First-principles data

RbNa2As (Pmmn) / PET-MAD-S 1.6 (machine-learned potential) (remark: doubtful: it relaxed to a cell whose proportions differ from the given one's by over 8%) / elastic Debye temperature: 188.9 K
orthorhombic Ti2ZrNi4Si4 (Immm, #71) / PET-OMat-S (machine-learned potential) / elastic Debye temperature: 558.0 K
MgCoCuO3 (Pmn21) / PET-OMat-S (machine-learned potential) / elastic Debye temperature: 454.7 K
monoclinic In4Te3S (Pm, #6) / PBEsol / elastic Debye temperature: 183.7 K
tetragonal Ta2WMn (P4/mmm, #123) / PBEsol / elastic Debye temperature: 326.8 K
trigonal LiLuSTe (P3m1, #156) / PBEsol / elastic Debye temperature: 188.4 K
MoInO4 (Cmmm) / PBEsol / elastic Debye temperature: 516.8 K
monoclinic Ba2SrCaS4 (P2/m, #10) / PET-MAD-S 1.6 (machine-learned potential) / elastic Debye temperature: 311.6 K
Ba2ZnAsBi (P21/m) / SevenNet-0 (machine-learned potential) / elastic Debye temperature: 141.4 K
Mg3CdS4 (P-43m) / PBEsol0 / elastic Debye temperature: 310.4 K
monoclinic W2P3 (C2/m, #12) / PBEsol / elastic Debye temperature: 444.4 K
monoclinic Sr3Al2Sn4 (C2/m, #12) / PBEsol / elastic Debye temperature: 231.6 K
monoclinic Mg3Lu4Co2 (P2/m, #10) / PET-OMat-S (machine-learned potential) / elastic Debye temperature: 218.2 K
monoclinic Ba4AuPTeS (Pm, #6) / PET-OMAD-S (machine-learned potential) / elastic Debye temperature: 180.1 K
monoclinic Nb5V (C2/m, #12) / PBEsol / elastic Debye temperature: 239.4 K
BaYAg2 (P4/mmm) / PBEsol / elastic Debye temperature: 191.3 K
cubic Pt3Au (Pm-3m, #221) / EAM (force field) / elastic Debye temperature: 203.9 K
monoclinic Sc2In3GaN6 (C2/m, #12) / PBEsol / elastic Debye temperature: 585.4 K
tetragonal MoCo2Cu (I4/mmm, #139) / PBEsol (remark: doubtful: it relaxed to a cell whose proportions differ from the given one's by over 8%) / elastic Debye temperature: 490.7 K
La8P4S3 (C2/m) / PBEsol / elastic Debye temperature: 300.5 K
orthorhombic Hf3Fe (Cmcm, #63) / SevenNet-0 (machine-learned potential) / elastic Debye temperature: 116.1 K
monoclinic Mg2Pd3Sn (C2/m, #12) / PBEsol / elastic Debye temperature: 286.9 K
orthorhombic ZrWGe (Pnma, #62) / PBEsol / elastic Debye temperature: 386.2 K
In2Se (P21/m) / PBEsol / elastic Debye temperature: 190.1 K